Simulation summary

GeNi4Si3 (Pm, No. 6) by PET-OMat-S (machine-learned potential) → lowest optical phonon at the zone centre (negative if imaginary) 137.3 cm⁻¹
Ge2S5Sc2 (P-3m1, No. 164) by rev-vdW-DF2 → mean electron effective mass 0.38 electron masses
GeS2Sc2Te2 (R3m, No. 160), at p = 1.5 GPa by LDA → volume 23.2 Å³ per atom
Ti4CN3 (C2/m), +1.6% uniaxial strain along [100], other dimensions held by PET-OMat-S (machine-learned potential) → energy relative to the unstrained cell 3.629 meV/atom, uniaxial stress, positive in tension 7.378 GPa
HfO4Ti (P21/c, No. 14) by SevenNet-l3i5 (machine-learned potential) → energy relative to the Pc structure 14.72 meV/atom
AuAgHg2 (Pmm2), -1.5% biaxial strain in the (001) plane by GGA-PBE → density of states at the Fermi level 0.322 states/eV per atom
Sn2SSe, sheet by GGA-PBEsol → mean distance to the nearest neighbour 2.628 Å, height between the outermost atoms 2.756 Å, lattice constant a 4.134 Å, lattice constant b 4.229 Å, mean distance from the Sn site to its first shell of neighbours 2.827 Å
C2N5Nb6W (P3m1, No. 156), biaxially strained by +1.5% in the (0001) plane by PW91 (remark: doubtful: it includes the strain energy of another functional's geometry) → energy relative to the unstrained cell -3.435 meV/atom
cubic Nb3Sn by GGA-PBE → density of states within about 0.2 eV of the Fermi level 1.447 states/eV per atom
As5In6Sb (P3m1, No. 156), -2% uniaxial deformation along [0001] by GGA-PBE → energy relative to the unstrained cell 3.127 meV/atom, uniaxial stress, positive in tension -1.595 GPa
ClHNa2 (R-3m, No. 166), biaxially strained by +0.5% in the (10-10) plane by GGA-PBE → strain normal to the (10-10) plane -0.381 %
MoS4W, 2D slab, biaxially strained in plane by +1% by LDA → ionization potential 6.10 eV
Co7GeSi (P3m1, No. 156) by GGA-PBE → lattice constant a 3.970 Å, lattice constant c 7.342 Å, density 8.503 g/cm³, mean distance to the nearest neighbour 2.370 Å, shortest distance from Co to its first shell of neighbours 2.313 Å, longest distance from Co to its first shell of neighbours 2.989 Å
SeSn, 2D slab, biaxially strained in plane by +0.75% by GGA-PBE → energy relative to the unstrained cell 1.144 meV/atom, mean in-plane stress, positive in tension 0.524 N/m
AsBaMg (I4/mmm, No. 139) by SevenNet-l3i5 (machine-learned potential) (remark: without LO-TO splitting) → highest zone-center phonon frequency 294 cm⁻¹
CHf (P63/mmc, No. 194), initially NiAs-type by r²SCAN → calculated band gap 0.00 eV
AlGa4In3Sb8 (R3m, No. 160) by MACE-MPA-0 (machine-learned potential) → elastic constant C44 18.92 GPa, Poisson's ratio (Hill average) 0.295, Vickers hardness (empirical estimate) 3.296 GPa, longitudinal speed of sound in a polycrystal 3.782 km/s, transverse speed of sound in a polycrystal 2.041 km/s, elastic Debye temperature 213.2 K
Nb3Si3C4Ge2 (P3m1), at 20 GPa by GGA-PBE → density of states within about 0.4 eV of the Fermi level 0.399 states/eV per atom
Au2NiFeF7 (Imma) by r²SCAN → net magnetic moment 0.27 μB per atom
PdPtSiV (Pmc21, No. 26) by GGA-PBEsol → density 11.22 g/cm³, mean distance to the nearest neighbour 2.525 Å, lattice constant a 4.409 Å, lattice constant b 5.390 Å, lattice constant c 4.738 Å, mean distance from the V site to its 8 nearest neighbours 2.643 Å
Ge6Mn3Nb3Y (P6mm, No. 183), biaxially strained by +1.6% in the (0001) plane by r²SCAN → net magnetic moment 0.64 μB per atom
CuRuMoNi (F-43m) by r²SCAN → density of states within about 0.2 eV of the Fermi level 1.027 states/eV per atom, mean Fermi velocity 2.609 10⁵ m/s
alpha-Fe by GGA-PBE → density of states within about 0.2 eV of the Fermi level 0.969 states/eV per atom, mean Fermi velocity 3.948 10⁵ m/s, spin polarisation near the Fermi level 45.91 %, shear modulus (Hill average) 82.26 GPa, Young's modulus (Hill average) 215.3 GPa, elastic constant C11 272.9 GPa [measured: shear modulus 81 GPa (bcc), Young's modulus 200 GPa (bcc, 298 K), C11 226 GPa (α, 298 K)]
BaCaTi2O6 (P4/mmm), +0.75% biaxial strain in the (001) plane by GGA-PBE → calculated band gap 1.78 eV
CdMg3S3Se (Amm2, No. 38) by PET-MAD-S 1.6 (machine-learned potential) (remark: without LO-TO splitting) → highest zone-center phonon frequency 335 cm⁻¹
InGaO3 (R32) by HSEsol → calculated smallest direct gap 3.431 eV [measured: InGaO3 (β-Ga2O3 type, C2/m): band gap 3.3 eV (approximate)]
BaFe2O6Ti (R3, No. 146) by r²SCAN+rVV10 (remark: doubtful: it includes the strain energy of another functional's geometry) → formation energy -2.49 eV per atom
BiInLa2O6 (P-6m2, No. 187) by TPSS → hole mass (harmonic mean over directions) 1.122 m_e
Lu2ScGa9 (P-3m1) by GGA-PBEsol (remark: doubtful: it includes the strain energy of another functional's geometry) → formation energy -0.53 eV per atom
InSb (P4/nmm, No. 129), fixed InBi cell by LDA (remark: doubtful) → density of states within about 0.2 eV of the Fermi level 0.266 states/eV per atom, mean Fermi velocity 6.004 10⁵ m/s
ZnTiCTe (R3m) by revPBE → calculated band gap 0.00 eV
NiSi4W (C2/m, No. 12) by LDA → volume 13.8 Å³ per atom